First-principles data

r²SCAN run on indium gallium oxide (amorphous, 3 In per 1 Ga), O atom (bonded to 4 In; 2.64 Å from the defect) at interstitial H (charge -1; as H on metal; nearest metals In at 1.9 Å, In at 2.0 Å, In at 3.2 Å, In at 3.4 Å and In at 3.5 Å) (remark: not checked against measurements; a learned potential made the glass; usually not the lowest form at this charge; without the cell's charged background, about 0.2 eV higher per unit of positive charge; with the core hole its sign may differ) finished: O 1s BE shift (initial state only) vs. mean O BE of the defect-free film = -0.01 eV, O 1s binding energy shift in the initial-state approximation, relative to the same atom without the defect = -0.18 eV
HSE06 on r²SCAN geometries run on amorphous In-Ga-Zn oxide (In:Ga:Zn = 2:1:1), O atom (bonded to 2 In and 2 Zn; 3.83 Å from the defect) at interstitial H (charge -1; as H on metal; nearest metals Zn at 1.6 Å, In at 2.0 Å, In at 2.4 Å, Zn at 2.8 Å and Ga at 3.7 Å) (remark: such values missed their lab check; a learned potential made the glass; usually not the lowest form at this charge; includes a lasting rearrangement of the glass) finished: ¹⁷O quadrupolar coupling constant C_Q = -2.88 MHz
RPBE//rev-vdW-DF2 run on Ti(NH₃)F₃(ads) → Ti(NH₃)F₂(ads) + F(ads) on TiN(100) with mixed N/Ti termination finished: forward activation barrier from the adsorbed reactant = 0.96 eV
rev-vdW-DF2 run on adsorbed RhCl(PF₃)₂ on Rh(111) with preadsorbed Cl at 6.4 atoms/nm², simulation cell of 1.57 nm² in the surface plane finished: nearest-neighbour distance from adsorbate Rh to surface Rh = 2.58 Å, d_min(Cl–Rh), adsorbate Cl to surface Rh = 2.34 Å, internal Rh-Cl bond length of the adsorbate = 2.46 Å, r_max(Rh–P), adsorbate-internal bonds = 2.21 Å, r_max(F–P), adsorbate-internal bonds = 1.58 Å